Simulation summary

Al diffusion along the Σ11 (113)[1-10] symmetric tilt grain boundary in fcc Ir
functional: r2SCAN
remark: this method missed its lab check
energy difference between substitutional Al and the most stable state of Al there: 0.00 eV
energy of the Al_Ir–V_Ir pair relative to the most stable Al state there: 1.34 eV